Computed values

Compound & Functional & Remark & Result \\
\hline
W adatom on pseudomorphic 2 ML Zn/Cu(111) & r²SCAN+rVV10 & functionals disagree on its spin; the added element's arrangement is assumed & d$_{TS}$(ad–Zn), shortest, lowest-barrier hop 2.58 angstrom; h$_{TS}$ of the easiest hop (zero at the clean surface's outermost atom) 1.90 angstrom; Bader charge at the saddle point of the lowest-barrier hop 0.06 e; absolute Hirshfeld spin moment of the adatom at the saddle point of the easiest hop 3.18 μB \\
Ni adatom on Zn(0001) & r²SCAN+rVV10 & the adatom is partly embedded, or the surface buckles under it & closest Zn separation at the energetically most favourable adsorption site 2.16 angstrom; z$_{ad}$ − z$_{top}$(clean) at the lowest-energy site 1.18 angstrom; Bader charge in the most favourable adsorption site -0.23 e; size of the adatom's Hirshfeld spin moment at its lowest-energy binding site 0.00 μB \\